## CrFeRuGe (F-43m)
r²SCAN results
onset of interband transitions: 0.42 eV
solar absorptivity of the opaque material: 42 %
VLT (10 nm film): 13 %
average interband ε₂ between 800 and 2500 nm: 27

## La1 O4 Rh1 Sr1 (I4mm)
r²SCAN results
onset of interband transitions: 1.53 eV
solar absorptivity of the opaque material: 79 %
VLT (10 nm film): 69 %
width of the photon-energy range with hyperbolic dispersion: 0.00 eV
average interband ε₂ between 800 and 2500 nm: 0.21

## As4 Mg2 Sr3 (C2/m)
r2SCAN+rVV10 results
onset of interband transitions: 1.43 eV
solar absorptivity of the opaque material: 72 %
VLT (10 nm film): 61 %
width of the photon-energy range with hyperbolic dispersion: 0.00 eV
average interband ε₂ between 800 and 2500 nm: 0.73

## S1 Te3 Tl6 (C2/m)
r2SCAN+rVV10 results
onset of interband transitions: 0.46 eV
solar absorptivity of the opaque material: 54 %
VLT (10 nm film): 20 %
width of the photon-energy range with hyperbolic dispersion: 0.00 eV
average interband ε₂ between 800 and 2500 nm: 7.8

## Au1 Co1 Se2 (P2₁/m)
r²SCAN results
onset of interband transitions: 1.05 eV
solar absorptivity of the opaque material: 57 %
VLT (10 nm film): 26 %
width of the photon-energy range with hyperbolic dispersion: 0.00 eV
average interband ε₂ between 800 and 2500 nm: 3.6

## As1 Cd1 Ge1 P1 Sn1 (P1)
r²SCAN results
onset of interband transitions: 0.63 eV
solar absorptivity of the opaque material: 56 %
VLT (10 nm film): 26 %
width of the photon-energy range with hyperbolic dispersion: 0.00 eV
average interband ε₂ between 800 and 2500 nm: 4.9

## Ge1 Li2 Te4 Zr1 (P2/m)
r2SCAN+rVV10 results
onset of interband transitions: 0.70 eV
solar absorptivity of the opaque material: 59 %
VLT (10 nm film): 44 %
width of the photon-energy range with hyperbolic dispersion: 0.00 eV
average interband ε₂ between 800 and 2500 nm: 6.3

## 1T-TiSeS (P3m1)
r2SCAN+rVV10 results
onset of interband transitions: 0.32 eV
Q_LSP (−ε′/ε″) at 633 nm: 0.23
solar absorptivity of the opaque material: 58 %
VLT (10 nm film): 49 %
width of the photon-energy range with hyperbolic dispersion: 0.00 eV
average interband ε₂ between 800 and 2500 nm: 13

## cubic CsHgCl₃ (Pm3̄m)
r2SCAN+rVV10 results
onset of interband transitions: 2.66 eV
solar absorptivity of the opaque material: 86 %
VLT (10 nm film): 87 %
average interband ε₂ between 800 and 2500 nm: 0.07

## Cl2 O5 Ra3 Tl2 (I4/mmm)
r²SCAN results
onset of interband transitions: 1.18 eV
solar absorptivity of the opaque material: 85 %
VLT (10 nm film): 86 %
width of the photon-energy range with hyperbolic dispersion: 0.29 eV
average interband ε₂ between 800 and 2500 nm: 0.63

## BaSr2SbN (P4/mmm)
r2SCAN+rVV10 results
onset of interband transitions: 1.10 eV
solar absorptivity of the opaque material: 71 %
VLT (10 nm film): 52 %
width of the photon-energy range with hyperbolic dispersion: 0.00 eV
average interband ε₂ between 800 and 2500 nm: 1.2

## Bi1 Cs1 Rb1 Tl1 (Imm2)
r2SCAN+rVV10 results
onset of interband transitions: 0.63 eV
solar absorptivity of the opaque material: 65 %
VLT (10 nm film): 48 %
width of the photon-energy range with hyperbolic dispersion: 0.00 eV
average interband ε₂ between 800 and 2500 nm: 9.1